First-principles data

| compound | space group | case | theory | remark | result |
|---|---|---|---|---|---|
| 4H-SiC | - | barium on the carbon site (Ba_C), 4H structure, defect on C_h with net charge +2 and 2 unpaired electrons, carrier scattering not included, mean over crystal directions | PBEsol (partly with r2SCAN force constants) + T-matrix and Boltzmann transport | the same calculation in r2SCAN missed its lab check on dopants that give free carriers; the defect's scattering is probably a little low; leaves out scattering by the defect's spin or reorientation; from a small supercell, whose images affect the defect strongly; sensitive to a small gap between the defect's levels | phonon thermal conductivity at room temperature and a defect density of 1 × 10¹⁷ cm⁻³ 419 W/(m K); κ_L at room temperature with 1 × 10¹⁸ defects/cm³ 392 W/(m K); κ_ph (T = 300 K, n_def = 1 × 10¹⁹ cm⁻³) 292 W/(m K); κ_L at room temperature with 1 × 10²⁰ defects/cm³ 112 W/(m K) |
| amorphous Al2O3 surface with OH at an areal density of 7.2 nm⁻² | - | C atom (bonded to 2 H, N and C; one of 4 alike) of intact adsorbed Hf(NEtMe)4, adsorbed at a surface density of 0.45 × 10¹⁴ per cm² | HSE06 ΔSCF on r2SCAN+rVV10 geometries | not checked against measurements; one small patch, and a learned potential made the glass; the surface is metastable, as it has a lower form; at best metastable, as a reacted form is lower | C 1s binding energy shift relative to C bonded to 2 H, N and C in gas-phase Hf(NEtMe)4 -0.20 eV |
| clean TiN(100) | - | surface Ti atom (bonded to 5 N, and to F of the adsorbate; 0.1 Å below the adsorbate-free surface's top heavy atom) beside intact adsorbed CH3F, adsorbed at a surface density of 0.86 × 10¹⁴ per cm² | PBEsol ΔSCF on r2SCAN+rVV10 geometries | its lab check passed, but had no case like this; its calibration, in a metal, may not carry over | E_B(Ti 2p3/2) (E_F = 0, calibrated to one experimental line) 454.87 eV |
| ZnF2(110) surface with one added formula unit of ZnF2 | - | ligand transfer F* + HCl → Cl* + HF, which hands Cl to the added Zn atom (originally bonded to 5 F), cell area 1.65 nm² | HSE06-D3(BJ)//r2SCAN+rVV10 | not checked against measurements; the product has a lower form | energy change of reaction, separated reactants to products after desorption -0.25 eV; energy of the desorbed gaseous product relative to its adsorbed state 0.72 eV |
| tetragonal SrTiO3 | No. 140 | vacancy–aluminum complex (V_O–Al_Ti), charge +2, spin 1/2, on the O site with 4 Sr and 2 Ti at a mean 2.49 Å, about C1 symmetry, nucleus: Al with 5 O at 1.78 to 1.85 Å, part of the defect, 1.84 Å from the atom with the most spin | HSE | some of the distortion may be the host's own; the isotropic part lacks core polarization | a_iso(²⁷Al) -31.0 MHz; ²⁷Al anisotropic hyperfine constant b (A∥ = a + 2b) -0.76 MHz |
| amorphous oxide of In and Ga in the atomic ratio 1:1 | - | O atom (bonded to 4 In; 3.61 Å from the defect) at an O vacancy with one H 4.3 Å away (charge -1; as H on metal; the missing O was bonded to 1 In and 2 Ga; the metals nearest to the vacant site are Ga at 1.6 Å, Ga at 1.7 Å, In at 1.8 Å, Ga at 2.7 Å and Ga at 4.2 Å) | r²SCAN | such values missed their lab check; a learned potential made the glass; metals trap two of the electrons, and in HSE06 such forms are almost never as stable as charge +1 | ¹⁷O quadrupole coupling constant (C_Q) -0.91 MHz; electric-field-gradient (EFG) asymmetry η 0.84 |
| TiAl3 | No. 139 | antimony on the titanium site (Sb_Ti), Δμ_i ≤ 0 and vacancy E_f ≥ 0 as the only bounds on the rich limits, no limits from other compounds | optB86b-vdW on r2SCAN geometries | not checked against measurements | dissolution energy of Sb from bulk Sb (Ti-rich) 3.40 eV; dissolution energy of Sb from bulk Sb (Al-rich) 1.79 eV |
| bare Mo(110) | - | band of the antisymmetric C-H stretch of CH3 bonded to O (2 modes per cell) at the reacting site before the step OMe* → H2C=O* + H* (earlier: OMe is adsorbed alone), 1.1 nm² cell | GGA-PBEsol | such values missed their lab check in r2SCAN+rVV10 | intensity-weighted average harmonic wavenumber 3028 cm^-1 |
| gaseous TaF4(OSiMe3) | - | name: tetrafluoro(trimethylsiloxo)tantalum | G0W0@ωB97X-D3(BJ)//ωB97X-D3(BJ) | not checked against measurements | ionization energy of occupied level 1, counted from the highest, degenerate levels grouped 11.5 eV; ionization energy of occupied level 2, counted from the highest, degenerate levels grouped 13.6 eV; ionization energy of occupied level 3, counted from the highest, degenerate levels grouped 13.7 eV; ionization energy of occupied level 4, counted from the highest, degenerate levels grouped 14.1 eV; ionization energy of occupied level 5, counted from the highest, degenerate levels grouped 14.2 eV; ionization energy of occupied level 6, counted from the highest, degenerate levels grouped 14.4 eV |
| InP | - | bismuth on the indium site (Bi_In), total magnetization (μB): 1 for q = +1, 0 for q = 0 | HISS | - | generalised configuration coordinate offset ΔQ between the +1 and 0 charge states 1.46 amu^½ Å; largest atom displacement on changing charge state, +1/0 0.06 Å |
| α-cristobalite SiO2(101) with 4.9 single silanols per nm² | - | surface O atom (bonded to Si, and to Sb of the adsorbate; 0.3 Å below the adsorbate-free surface's top heavy atom) beside the adsorbed product of the step O-H* + Sb(OEt)3 → O-Sb(OEt)2* + EtOH, coverage 0.61 per nm² | r2SCAN ΔSCF on r2SCAN+rVV10 geometries | its lab check passed, but had no case like this; the product may have lower forms | O 1s core-level shift excluding final-state screening, relative to the same line of the substrate -0.33 eV |
| O-deficient, Ho-doped monoclinic HfO2 (P21/c), 12.5% of cation sites holding Ho and 3.12% of O sites empty for charge neutrality | - | fully relaxed, single Hf28Ho4O62 SQS | r2SCAN+rVV10 | not checked against measurements | ⟨ε_∞⟩ 4.47 |
| bilayer of H-WSeTe (Se-W-Te from the bottom) on H-WSeTe (Te-W-Se from the bottom) midway between AbA BcB and AbA CaC stacking | - | stacking order: bottom → top, anions: uppercase | HSE06-D3(BJ) on r2SCAN+rVV10 geometries | not checked against measurements; sensitive to the layer spacing, which this method didn't relax | total energy referenced to the AbA BcB-stacked structure 34.27 meV per unit cell |
| H3PO4-mediated hydrolytic Ge–Ge scission of GeH(GeH3)(OH)-GeH3, a cluster model for germanium, in water | - | direct mechanism with no adduct intermediate, 3 additional explicit waters, etchant concentration 1 mol/L | ωB97M-V/SMD//B3LYP-D4 | this method missed its lab check; ωB97M-V's barriers for Ge and SiGe are far above those from measured etch rates | gas-phase electronic component of the free-energy barrier at 25 °C 128.7 kJ/mol; implicit solvation term in ΔG‡ (25 °C) -33.6 kJ/mol; ZPE contribution to ΔG‡ at 25 °C 0.1 kJ/mol; thermal enthalpy contribution to the Gibbs free energy of activation at 25 °C -0.8 kJ/mol; −TΔ‡S (25 °C) 55.0 kJ/mol |
| HfO2 (orthorhombic, Pca21, polar) with 3.12% of the anions replaced by Se | - | σ = 0, Hf32O62Se2 simulation cell, monodomain, direction 1 = longest axis, direction 3 = +P defined from the fluorite structure | DFT-LDA | not checked against measurements | piezoelectric modulus e33 -1.79 C/m²; piezoelectric modulus e31 -0.91 C/m²; piezoelectric modulus e32 -1.85 C/m²; piezoelectric modulus e15 -0.15 C/m²; piezoelectric modulus e24 0.64 C/m² |
| Hf-site Ga near the a-HfO2/a-In3GaZn2O8 interface | - | within a-HfO2, 1.2 Å beyond interface 2, first shell of 6 O | TASK | one site in one model; a metastable level in HSE06; the same calculation in HSE06 missed its lab check | (0/-1) charge transition level above the a-In3GaZn2O8 VBM 0.47 eV |